* SiC [P3m1]: r2SCAN hole eff. mass (directional harmonic avg.) 0.539 m_e [lab value: SiC (6H, P63mc): hole mass = 1 m_e (p-type, Hall measurements)]